First-principles data

We ran r²SCAN+rVV10 on a surface Al atom (bonded to 6 Ru and 3 Al, and to C and Mo of the adsorbate; level with the adsorbate-free surface's top heavy atom; one of 2 alike) beside intact adsorbed Mo(CO)6 on clean (110)-oriented RuAl surface (surface coverage 1.00 nm⁻²) (remark: at best metastable, as a reacted form is lower) and found that its length of the shortest aluminum–ruthenium bond is 2.52 Å, its largest bond length d(Al–Ru) is 2.66 Å, its shortest Al–Al bond length is 2.91 Å, its max. Al-Al bond distance is 2.98 Å, its aluminum–carbon bond distance to the adsorbate is 2.35 Å and its aluminum–molybdenum bond distance to the adsorbate is 2.83 Å.